Compound  Case  Functional  Remark  Result
AlCl2I adsorbed on the Al/Rh termination of RhAl(110)  -  rev-vdW-DF2  a pose with a barely broken bond is lower; some starts fell apart, so it may be short-lived  closest Al(ads)–Rh(surf) contact 2.40 Å; shortest bond between an Al atom of the adsorbate and an Al atom of the surface 2.98 Å; closest Cl(ads)–Al(surf) contact 2.52 Å; closest Cl(ads)–Rh(surf) contact 2.73 Å; closest I(ads)–Rh(surf) contact 2.77 Å; longest intra-adsorbate Al-Cl bond length 2.48 Å
InAs (F-43m) at a substitutional Tl doping level of 5.6×10²⁰ cm⁻³ (In-site dopant fraction x = 3.12%)  periodic array of neutral dopants, at the undoped r2SCAN+rVV10 lattice, no spin-orbit coupling  LAK on r2SCAN geometries  not checked against measurements  electron–dopant scattering potential (rms matrix element × cell volume) for states 0.90 Å⁻¹ apart and 1.27 eV from the band edge 83 eV Å³
amorphous Al2O3 with 7.2 OH per nm²  O atom (in CO2; bonded to C, and to Al of the surface) of reacted CO2 (turned into CHO3 (with OH from the slab, on Al)), coverage 0.90 per nm²  r2SCAN ΔSCF on r2SCAN+rVV10 geometries  not checked against measurements; one small patch, and a learned potential made the glass; the surface is metastable, as it has a lower form; other products may be lower  O 1s core-electron binding energy shift (ΔCEBE) relative to O bound to C in an isolated CO2 molecule -3.72 eV; O 1s XPS shift due to initial-state effects, relative to C-bound O in CO2 vapor -1.89 eV; screening contribution to the O 1s binding energy shift with respect to O bound to C in gaseous CO2 -1.83 eV
bilayer of WSSe (Se-W-S from the bottom) on MoSSe (S-Mo-Se from the bottom) in AbA BcB stacking  sites lettered from the bottom, anions in capitals, strained to a common lattice  LDA  not checked against measurements  VBM relative to the vacuum level above -5.959 eV; conduction band minimum relative to the top vacuum level -4.657 eV
a 4-atom Sn cluster on Ru(0001), with a quarter layer of O in hcp hollows (2×2)  unreacted with the surface  r2SCAN+rVV10  this method missed its lab check; the slab's magnetism may be an artefact  energy of the heaped or upright form less the flat-lying form 0.53 eV
Si(001)-(2×1) with all other surface sites capped by H  reaction SiH2Cl* + H* → SiH2* + HCl(g) (elimination from an adsorbed fragment; the group's Cl leaves with the other site's H, and its Si atom bonds to that site) at neighbouring atoms of two dimers in one row (Si-SiH2Cl and Si-H), 2.36 nm² cell  r2SCAN+rVV10  -  new Si-Si bond length in the product 2.41 Å
breakdown of MoO2(CH3)Br already adsorbed on molybdenum (321) into MoO2Br* and CH3*  -  optB88-vdW//rev-vdW-DF2  the same calculation in rev-vdW-DF2 missed its lab check; further bonds break past the saddle  transition-state energy relative to the adsorbed reactant 0.36 eV
van der Waals stack of two oppositely oriented PtSe2 monolayers in the AbC AcB arrangement  at -4% biaxial strain, sites lettered from the bottom, anions in capitals  LDA  not checked against measurements  d_int (distance between the layers' facing atomic planes) 2.795 Å; electrostatic potential jump from the vacuum below to the vacuum above 101.6 mV; wavenumber of the rigid-layer shear mode 19.1 1/cm; LB mode frequency (rigid-layer approximation) 26.5 1/cm; average electrostatic potential at the top-layer atoms relative to the bottom-layer atoms 86.3 mV
one Rh adatom on free-standing monolayer h-BN with a tetravacancy (one N and its three neighbours removed) with O substituted at all 6 rim sites  -  r2SCAN+rVV10  not checked against measurements  barrier to cross the sheet from its landing position 0.29 eV
TiC(100)-supported W_5 cluster (bare support)  unreacted with the surface  r2SCAN+rVV10  this method missed its lab check  energy of the heaped or upright form less the flat-lying form -0.68 eV
amorphous TiO2 with 4.1 OH per nm²  reaction O-H* + Ru(tmm)(CO)3 → O-Ru(CO)3(tmm·H)* (Ru(tmm)(CO)3 = tricarbonyl(trimethylenemethane)ruthenium) at a full inhibitor layer of acetic acid (bound by AcOH + OH* → C2H3O2* + H2O; 4.1 per nm²), less one molecule per cell,, 1.46 nm² cell  rev-vdW-DF2//r2SCAN+rVV10  not checked against measurements; one patch of a glass that a learned potential made  transition-state energy relative to the separated reactants 0.35 eV; Ea from the adsorbed state 1.04 eV; ETS(inhibited) − ETS(uninhibited), each at its best site -0.01 eV; reaction energy to the adsorbed products, relative to the separated reactants -0.86 eV
substrate-free ZrO2 film with a thickness of 3 cation layers, cut parallel to the (001) plane of the polar Pca21 crystal  polar axis c, with 1 × (OH⁻ added on the positive face and H⁺ added on the negative face) per 27 Å² cell  r2SCAN+rVV10  the same calculation in HSE06 missed its lab check; sensitive to the arrangement of H; the k-mesh can miss a band edge  IE from the bulk valence band edge (P⁺ face) 6.88 eV; ionization energy from the bulk VBM at the negative polar surface 7.13 eV